formula  case  method  remark  molecular adsorption energy (negative if bound) [eV]
amorphous SiO2 with 4.1×10¹⁴ OH/cm²  (tert-butyl)(dimethylamino)dimethylsilane adsorbed, 1.45 nm² periodic slab model  ωB97M-V//r2SCAN+rVV10  not checked against measurements; one patch of a glass that a learned potential made; the slab has a lower form  -1.05